Within PBEsol on r2SCAN geometries, a Zr-for-vanadium substitution (Zr_V) in VN (space group P-6m2) (chemical-potential range limited by precipitation of the pure elements or by vacancies forming spontaneously, without other compounds as competing phases) (remark: not checked against measurements) is found to have a solution energy of Zr under V-rich conditions, relative to bulk Zr of 1.38 eV and a solution energy of Zr under N-rich conditions, relative to bulk Zr of -1.38 eV.
Within optB86b-vdW on r2SCAN geometries, Li on Nb's site in NbC (space group Fm-3m) (remark: not checked against measurements; may not be converged with the cell's size) is found to have a defect formation energy of dissolved Li, chemical potentials fixed by bulk Li and bulk Nb of 2.14 eV.
An Y-for-Al substitution (YAl) in AlNi (space group Pm-3m) (chemical-potential range limited by precipitation of the pure elements or by vacancies forming spontaneously, without other compounds as competing phases) was studied in r²SCAN (remark: not checked against measurements), where its solution energy of Y under Ni-rich conditions, relative to bulk Y equals 0.92 eV and its solution energy of Y under Al-rich conditions, relative to bulk Y equals 1.98 eV.
Within DD-PBE0 on r2SCAN geometries, interstitial Ag in amorphous ZrSiO4 (charge +2, Fermi level at the gap centre, ⟨lowest-energy site⟩ averaged over the simulation cells) (remark: not checked against measurements; a learned potential made the glass) is found to have a solution energy relative to a free Ag atom of 0.13 eV.
an extra Ru atom in amorphous CaMgSi2O6 (charge +2, Fermi level at mid-gap, mean over cells' lowest sites) was studied in r²SCAN (remark: not checked against measurements; a learned potential made the glass), where its solution energy referenced to bulk Ru equals 3.09 eV and its solution energy relative to a free Ru atom equals -3.19 eV.
Interstitial Ag in RuSi (space group Pm-3m) was studied in RPBE on r2SCAN geometries (remark: not checked against measurements; it pushes an atom of Si off its site), where its solution energy of Ag relative to bulk Ag equals 7.62 eV.
One triplet O2 molecule in vitreous Y2O3 (site of lowest insertion energy in one supercell, nearest atom of the unperturbed glass 1.03 Å from its center, tightest contact O–Y 2.47 Å) was studied in r2SCAN on r2SCAN+rVV10 geometries (remark: not checked against measurements; a learned potential made the glass; bonds of the glass change; the search can miss sites where the gas takes an electron or reacts; the gas is partly an ion, which semilocal DFT favours; some of the gas's spin passes to the glass; another electronic state may be lower), where its gas insertion energy E_ins (w.r.t. the free gas, negative for binding) equals 0.27 eV.
Within PBEsol on r2SCAN geometries, a Cd-for-C substitution (CdC) in MoC (space group P-6m2) (chemical-potential range limited by precipitation of the pure elements or by vacancies forming spontaneously, without other compounds as competing phases) (remark: not checked against measurements) is found to have a solution energy of Cd under Mo-rich conditions, relative to bulk Cd of 9.08 eV and a solution energy of Cd under C-rich conditions, relative to bulk Cd of 9.53 eV.
A W-for-Mo substitution (WMo) in Mo3Si (space group Pm-3n) was studied in r²SCAN (remark: not checked against measurements), where its defect formation energy of dissolved W, chemical potentials fixed by bulk W and bulk Mo equals 0.36 eV.
Within r²SCAN, an extra La atom in amorphous GeO2 (charge 0, mean over cells' lowest sites) (remark: not checked against measurements; a learned potential made the glass; charge or spin leaves the guest in some cells) is found to have a solution energy referenced to bulk La of -5.00 eV and a solution energy relative to a free La atom of -8.93 eV.
Within r²SCAN, Sn on Ti's site in RuTi (space group Pm-3m) (rich limits set by the pure elements or spontaneous vacancies, ignoring other compounds) (remark: not checked against measurements) is found to have a solution energy of Sn under Ru-rich conditions, relative to bulk Sn of -0.81 eV and a solution energy of Sn under Ti-rich conditions, relative to bulk Sn of 0.88 eV.
A K-for-Si substitution (KSi) in Ti3SiC2 (space group P63/mmc) was studied in r²SCAN (remark: not checked against measurements), where its defect formation energy of dissolved K, chemical potentials fixed by bulk K and bulk Si equals 4.53 eV.
Interstitial Ga (Ga_i) in TiSi (space group Pnma) was studied in r²SCAN (remark: not checked against measurements; it pushes an atom of Si off its site), where its solution energy of Ga relative to bulk Ga equals 4.18 eV.
Within RPBE on r2SCAN geometries, Be on Ta's site in Ta2C (space group P-3m1) (remark: not checked against measurements) is found to have a defect formation energy of dissolved Be, chemical potentials fixed by bulk Be and bulk Ta of 3.22 eV.
Within r2SCAN+rVV10 on r2SCAN geometries, an extra Ir atom in amorphous Si4O5N2 (charge 0, mean over cells' lowest sites) (remark: not checked against measurements; a learned potential made the glass) is found to have a solution energy referenced to bulk Ir of 2.49 eV and a solution energy relative to a free Ir atom of -5.09 eV.
Interstitial O (O_i) in VSi2 (space group P6222) (preferred site, O from H2O with H2 evolution) was studied in PBEsol on rescaled r2SCAN geometries (remark: not checked against measurements), where its solution energy E_sol excluding zero-point energy equals 2.75 eV and its solution energy E_sol with r²SCAN ZPE equals 2.56 eV.
Within RPBE on r2SCAN geometries, a Ru-for-N substitution (RuN) in Ta4N3 (space group I4/mmm) (B1-derived structure with ordered vacancies, energetically preferred inequivalent site) (remark: not checked against measurements) is found to have an E_sol(Ru) vs. bulk Ru and N2 of 6.88 eV.
Within RPBE on r2SCAN geometries, interstitial Sb in Mo2C (space group Pbcn) (remark: not checked against measurements) is found to have a solution energy of Sb relative to bulk Sb of 7.38 eV.
Within PBEsol on r2SCAN geometries, a Ga-for-Si substitution (GaSi) in CoSi2 (space group Fm-3m) (remark: not checked against measurements) is found to have a defect formation energy of dissolved Ga, chemical potentials fixed by bulk Ga and bulk Si of 0.84 eV.
Within r2SCAN+rVV10 on rescaled r2SCAN geometries, the V_N–Br complex in HfN (space group Fm-3m) (Br with 6 Hf and 12 N neighbors, including N vacancy formation, chemical potentials from gaseous Br2 for Br and the pure element for N) (remark: not checked against measurements) is found to have a solution energy E_sol excluding zero-point energy of 7.67 eV and a solution energy E_sol with r²SCAN ZPE of 7.71 eV.
Within r²SCAN, Mn at a substitutional site (MnHf) in Hf (space group P63/mmc) (remark: not checked against measurements) is found to have a solution energy of Mn relative to bulk Mn of 0.24 eV.
Within DD-PBE0 on r2SCAN geometries, interstitial Rh in amorphous Na2Si2O5 (charge +3, Fermi level at the gap centre, ⟨lowest-energy site⟩ averaged over the simulation cells) (remark: not checked against measurements; a learned potential made the glass) is found to have a solution energy relative to a free Rh atom of -1.07 eV.
The V_Ni–N complex in NiSi2 (space group Fm-3m) (Ni vacancy creation plus N insertion beside 3 Si, chemical potentials set by N2 gas and pure nickel) was studied in PBEsol on rescaled r2SCAN geometries (remark: not checked against measurements), where its solution energy E_sol excluding zero-point energy equals 2.61 eV and its solution energy E_sol with r²SCAN ZPE equals 2.65 eV.
Within RPBE on r2SCAN geometries, interstitial Mn in TaN (space group P-62m) (remark: not checked against measurements; may not be converged with the cell's size) is found to have a solution energy of Mn relative to bulk Mn of 6.58 eV.
Within r²SCAN, Cr on Nb's site in NbSi2 (space group P6222) (remark: not checked against measurements) is found to have a defect formation energy of dissolved Cr, chemical potentials fixed by bulk Cr and bulk Nb of 1.58 eV.
A Si-for-Al substitution (SiAl) in AlRh (space group Pm-3m) (chemical-potential range limited by precipitation of the pure elements or by vacancies forming spontaneously, without other compounds as competing phases) was studied in PBEsol on r2SCAN geometries (remark: not checked against measurements), where its solution energy of Si under Rh-rich conditions, relative to bulk Si equals -1.38 eV and its solution energy of Si under Al-rich conditions, relative to bulk Si equals 0.56 eV.
interstitial Bi in amorphous Ru50Ta50 (initial guess: largest voids, structure relaxed, mean across sites) was studied in PBEsol on r2SCAN geometries (remark: not checked against measurements; a learned potential made the glass), where its solution energy referenced to bulk Bi equals 2.25 eV.
Be on Au's site in AuAl2 (space group Fm-3m) was studied in r²SCAN (remark: not checked against measurements), where its defect formation energy of dissolved Be, chemical potentials fixed by bulk Be and bulk Au equals 1.74 eV.
Within HSE06 on r2SCAN geometries, an extra Co atom in hydrogenated amorphous silicon carbonitride (SiCN:H) with 21% H (charge -1, Fermi level at mid-gap, mean over cells' lowest sites) (remark: not checked against measurements; the glass is a bond-switching model; the guest binds to a flaw of the glass in some cells; the glass settled further in some cells) is found to have a solution energy relative to a free Co atom of -2.24 eV.
K on Si's site in ZrSi2 (space group Cmcm) (the lowest of the inequivalent sites) was studied in optB86b-vdW on r2SCAN geometries (remark: not checked against measurements), where its defect formation energy of dissolved K, chemical potentials fixed by bulk K and bulk Si equals 3.99 eV.
Within DD-PBE0 on r2SCAN geometries, interstitial Al in amorphous As2Se3 (charge +1, Fermi level at the gap centre, ⟨lowest-energy site⟩ averaged over the simulation cells) (remark: not checked against measurements; a learned potential made the glass; the guest binds to a flaw of the glass in some cells) is found to have a solution energy relative to a free Al atom of -4.89 eV.
interstitial Sn in amorphous HfO2 (charge +4, Fermi level at the gap centre, ⟨lowest-energy site⟩ averaged over the simulation cells) was studied in r²SCAN (remark: not checked against measurements; a learned potential made the glass), where its solution energy referenced to bulk Sn equals 2.04 eV and its solution energy relative to a free Sn atom equals -1.08 eV.